Computed values

CuMnF$_6$ (space group P$\bar{1}$, triclinic) | PBE | volume: 13 Å³ per atom
SnSbSe$_3$ (space group R3m, rhombohedral) | r2SCAN+rVV10 | density: 6.01 g/cm³ | energy above competing phases: 49 meV/atom | cohesive energy: 3.20 eV/atom | states at Fermi level: 0.57 per eV per atom
Sr$_3$CaHfO$_6$ (space group R$\bar{3}$c, rhombohedral), compare: mixture | LDA against the same mixture | energy in LDA above the mixture of its competing phases: 41 meV per atom
PbC6ClF (space group P1) | r2SCAN+rVV10 | volume: 14 Å³ per atom